DFT results

[Co(H3SiO4)(OH)(H2O)4]⁺ cation in water, octahedral, singlet, ligand bound by 1 O, protonated at O ×3; ligand, in any protonation state: silicate / B3LYP-D4/C-PCM with no outer waters / length of the O–H bond to the most positive H atom 0.974 Å / zero point energy E_ZP 436.6 kJ mol⁻¹ / coordination number of cobalt 6
aqueous [Mn(C6H5O7)(H2O)3] complex, octahedral, quintet, ligand bound by 1 alcohol O and 2 carboxyl O, protonated at carboxyl O; ligand, in any protonation state: citrate / B3LYP-D4/C-PCM with no outer waters / length of the O–H bond to the most positive H atom 0.973 Å / zero point energy E_ZP 504.8 kJ mol⁻¹ / coordination number of manganese 6
[Ti(C3H2O4)2(OH)2]2- in aqueous media, octahedral, singlet, ligand bound by 4 carboxyl O; ligand, in any protonation state: malonate / B3LYP-D4/C-PCM with no outer waters / length of the O–H bond to the most positive H atom 0.969 Å / zero point energy E_ZP 352.1 kJ mol⁻¹ / coordination number of titanium 6
[Fe(C2H8N2)(OH)(H2O)3]⁺ cation in water, distorted octahedral, quintet, ligand bound by 2 amine N; ligand, in any protonation state: ethylenediamine / B3LYP-D4/C-PCM with no outer waters / length of the O–H bond to the most positive H atom 0.970 Å / zero point energy E_ZP 518.9 kJ mol⁻¹ / coordination number of iron 6
[Mn(C3H2O4)(H2O)4]⁺ cation in water, octahedral, quintet, ligand bound by 2 carboxyl O; ligand, in any protonation state: malonate / B3LYP-D4/C-PCM with no outer waters / length of the O–H bond to the most positive H atom 0.974 Å / zero point energy E_ZP 402.5 kJ mol⁻¹ / coordination number of manganese 6
[VF5(OH)]2- in aqueous media, octahedral, spin multiplicity 2 / B3LYP-D4/C-PCM with no outer waters / length of the O–H bond to the most positive H atom 0.971 Å / zero point energy E_ZP 59.4 kJ mol⁻¹ / coordination number of vanadium 6
[WO2(C4H4O5)(OH)]⁻(aq), distorted octahedral, singlet, ligand bound by 1 alcohol O and 2 carboxyl O, protonated at carboxyl O; ligand, in any protonation state: L-malate / B3LYP-D4/C-PCM with no outer waters / length of the O–H bond to the most positive H atom 0.978 Å / zero point energy E_ZP 282.5 kJ mol⁻¹ / coordination number of tungsten 6
[Ce(C5H7O2)2(H2O)4]⁺ cation in water, square antiprismatic, doublet, ligand bound by 4 carbonyl O; ligand, in any protonation state: acetylacetonate / B3LYP-D4/C-PCM with no outer waters / length of the O–H bond to the most positive H atom 0.970 Å / zero point energy E_ZP 826.4 kJ mol⁻¹ / coordination number of cerium 8